Computed values

titanium diantimonide (TiSb$_{2}$) (I4/mcm) was studied in r2SCAN, where its elongation of the Wulff shape equals 1, its flatness of the Wulff construction equals 1.15, its surface area fraction of the dominant form on the equilibrium crystal shape equals 35 %, its average surface energy of the equilibrium crystal shape equals 0.90 J/m^2, its formation energy of a 5-nanometer particle equals -0.266 eV/atom and its equilibrium morphology sphericity equals 0.97. Within r2SCAN, Nb$_{2}$O$_{6}$Ta (P2$_{1}$/c) is found to have a shear modulus μ of 89 GPa and an E-modulus of 237 GPa.